Simulation summary

tetragonal BaO2 [I4/mmm] / r²SCAN / V_zz at the Ba nucleus: -1.24 ×10²¹ V/m² / asymmetry parameter of the electric field gradient at Ba: 0.00 / Ba quadrupolar coupling magnitude: 7.10 MHz / highest-frequency Ba NQR line: 3.55 MHz / V_zz at the O nucleus: 29.3 ×10²¹ V/m² / asymmetry parameter of the electric field gradient at O: 0.00
Sc4NiPt2 [R-3m] / r²SCAN / density of states at the Fermi level: 0.56 per eV per atom
Zn2Al [I4/mmm] / r²SCAN / B_0: 89 GPa
BaCuIrO5 [P-1] / r²SCAN / shear modulus: 38.5 GPa / E: 97.2 GPa / Poisson ratio: 0.26 / crystallographic density D_x: 7.51 g/cm^3 / bulk modulus B: 61.7 GPa / universal anisotropy factor A_U: 3.5